DFT results

r2SCAN predicts that an In atom (bonded to 5 O; 2.75 Å from the defect) at an O vacancy (charge 0; the missing O was bonded to 3 In and 1 Ga; nearest metals In at 1.5 Å, In at 1.9 Å, Ga at 2.4 Å, In at 2.8 Å and Zn at 3.2 Å) in In-Ga-Zn oxide (amorphous, 2:1:1 metal atomic ratio) (remark: such values missed their lab check, which had only other elements; a learned potential made the glass; includes a lasting rearrangement of the glass) has a ¹¹⁵In quadrupolar coupling constant C_Q of 152 MHz and an EFG asymmetry parameter η of 0.81.
PBE0-D3(BJ)/SMD//B3LYP-D4 gives the Si-C bond-breaking step in wet etching of low-k SiCOH (modeled by the SiF$_3$-CH$_3$ cluster) by aqueous HF$_2$⁻ (extra explicit waters: 2, etchant: 1 M, mechanism: associative) (remark: this method missed its lab check) a Gibbs free energy of the reactant complex relative to the separated reactants at 25 °C of 29.9 kJ mol⁻¹, a relative Gibbs energy of TS1 (Si-F bond forming and H transfer, 25 °C, separated reactants taken as zero) of 35.5 kJ mol⁻¹, a Gibbs energy change from the separated reactants to the first intermediate (adduct) at 25 °C of 11.4 kJ mol⁻¹, a G$_{rel}$ of intermediate 2 (adduct, 25 °C, reference: reactants at infinite separation) of 51.7 kJ mol⁻¹, a Gibbs energy of the third transition state relative to the separated reactants (Si-C breaks and H transfer, 25 °C) of 123.6 kJ/mol and a Gibbs free energy of the product complex relative to the separated reactants at 25 °C of -100.5 kJ mol⁻¹.
ωB97X-D3(BJ) predicts that the gas-phase oxidative addition IrCp(CO) + H2O → IrHCp(OH)(CO) has a d(O–H) of the broken bond in the product of 2.46 Å, a product Mayer bond order for the broken oxygen–hydrogen bond of 0.00, a r_Ir–O (new bond, product geometry) of 2.02 Å, a Mayer bond order (MBO) of the newly formed Ir–O bond in the product of 0.78, a r_Ir–H (new bond, product geometry) of 1.58 Å and a Mayer bond order (MBO) of the newly formed Ir–H bond in the product of 0.88.
r2SCAN+rVV10 predicts that Me3Al adsorbed on Si(100)-(2×1) terminated by one Cl on each dimer atom (0.85 intact molecules per nm²) (remark: not checked against measurements; at best metastable, as a reacted form is lower in r2SCAN+rVV10) has an adsorption energy referenced to half a gas-phase Al2Me6 dimer of 0.18 eV.
r2SCAN predicts that tantalum(III) nitride (space group P-6m2) (WC-type phase, stretched in the [0001] direction under uniaxial stress conditions) (remark: past the first instability in r2SCAN) has a volumetric strain at a tensile strain of 17.5% of 13.5 %, a volumetric strain at a tensile strain of 20% of 15.8 %, a volumetric strain at a tensile strain of 22.5% of 18.0 %, a volumetric strain at a tensile strain of 25% of 20.4 %, a volumetric strain at a tensile strain of 27.5% of 22.9 % and a volumetric strain at a tensile strain of 30% of 25.4 %.
ωB97M-V//ωB97X-D3(BJ) predicts that e + CH$_2$FCl → F + CH$_2$Cl+ + 2e (dissociative ionization, gas phase) has a reaction threshold energy from thermochemistry at 0 K of 13.36 eV.
B3LYP-D4/C-PCM with no outer waters predicts that [WO$_3$(O$_2$)]²⁻(aq) (roughly trigonal bipyramidal, singlet, ligand bound by 2 O; ligand, in any protonation state: peroxide) has a minimum bond distance r(W–O_lig) of 1.991 Å, a longest bond length from W to the ligand's O of 2.038 Å, a shortest bond length from W to oxo of 1.777 Å and a longest bond length from W to oxo of 1.794 Å.
RPBE gives Cl on the Al site in cubic rhodium aluminide (RhAl) (space group Pm-3m, no. 221) (remark: not checked against measurements) a formation energy relative to the most stable Cl site in the extreme Rh-rich limit, where a native defect has zero formation energy of 0.00 eV, a formation energy relative to the most stable Cl site in the extreme Al-rich limit, where a native defect has zero formation energy of 1.49 eV and a ΔE$_f$ relative to the most stable Cl site (midpoint chemical potentials) of 0.00 eV.
RPBE on rescaled r2SCAN geometries predicts that a freestanding 1.1 nm (111) film of metallic rhodium (space group Fm-3m) (5-atomic-layer slab, ordered N adsorption on the top side at a coverage of 8 × 10¹⁴ atoms/cm²) (remark: functionals differ widely on its moments) has an electronic density of states D(E$_F$) per atom of the conducting material of 1.61 states/(eV atom).
PBEsol + Boltzmann transport with electron-phonon scattering predicts that CrB-type SrSi (space group Cmcm) (axes c < a < b) (remark: the same calculation in r2SCAN missed its lab check) has a ρ$_a$(295 K), phonon-limited of 46.6 μΩ cm, a ρ$_b$(295 K), phonon-limited of 77.6 μΩ cm, a phonon-limited electrical resistivity along c at 295 K of 21.7 μΩ cm, a 295 K lattice-scattering resistivity ρ$_{ph}$ (harmonic mean over the three principal axes) of 37.3 μΩ cm and a phonon-limited electron mean free path at 295 K, calculated as ρλ divided by the phonon-limited resistivity of 8.71 nm.
HSE06-D3(BJ)//r2SCAN+rVV10 gives the reaction Cu* + I* + TMEDA(g) → Cu vacancy + CuI(TMEDA)(g) (TMEDA = tetramethylethylenediamine) at a top Cu atom (originally bonded to 3 I) on CuI(110) surface (lateral cell area of 1.52 nm²) (remark: not checked against measurements; includes a rearrangement of the surface; the vacancy's form may be peculiar to r2SCAN+rVV10) an energy change of the overall reaction per etched atom of 2.39 eV.
r2SCAN with spin–orbit coupling + Boltzmann transport with a constant mean free path gives SrCu2Ge2 (space group I4/mmm) (r2SCAN structure) (remark: the same calculation in r2SCAN missed its lab check) an ordinary Hall coefficient for B ∥ a and ω$_{cτ}$ ≪ 1 at 295 K (R$_H$ < 0 for electrons) of 1.21 ×10⁻¹⁰ m³/C, a low-field ordinary R$_H$ (295 K, H ∥ c) of -0.523 ×10⁻¹⁰ m³/C and an ordinary R$_H$ at 295 K (low-field limit, directional average, negative if electron-like) of 0.630 ×10⁻¹⁰ m³/C.